First-principles data

With r2SCAN, we obtain for an In atom (bonded to 6 O; 3.66 Å from the defect) at interstitial H (charge +1; as a hydroxyl; nearest metals Ga at 2.4 Å, In at 2.5 Å, In at 2.7 Å, In at 2.9 Å and In at 3.0 Å) in amorphous InGaZnO4 (remark: not checked against measurements; a learned potential made the glass; without the cell's charged background, about 0.2 eV higher per unit of positive charge; with the core hole its sign may differ) an initial-state In 1s core-level binding energy shift relative to the In average in the defect-free film of 0.22 eV and an initial-state chemical shift of the In 1s XPS binding energy from the same atom's defect-free value of 0.21 eV.